DFT results

Calculations on interstitial In atom in the vicinity of the a-Al2O3/a-InGa3Zn2O8 interface (1.7 Å deep in a-InGa3Zn2O8 from interface 1, 5 O bonded in charge state +3, 3 O + 1 Zn bonded in charge state +1) with HISS (remark: one site in one model; shallow levels aren't counted; includes a wider rearrangement of the stack) yield a stable charge state at the a-InGa3Zn2O8 VBM of 3 e and a defect charge state with the Fermi level at the conduction band edge of amorphous InGa3Zn2O8 of 1 e.

Calculations on the surface reaction SiI3(ads) → SiI2(ads) + I(ads) on Co/Si-terminated CoSi(100) initially covered with 7.7 O adatoms per nm² (surface cell area 1.17 nm²) with rev-vdW-DF2 (remark: this method missed its lab check on clean surfaces' barriers; the surface itself rearranges; the layer rearranges into a lower form than its reference; the layer has a lower arrangement that the search missed; the saddle has no imaginary mode on a rigid slab; counts from the reactant's rearranged layer) yield an activation energy (E_a) relative to the adsorbed reactant state of 0.32 eV.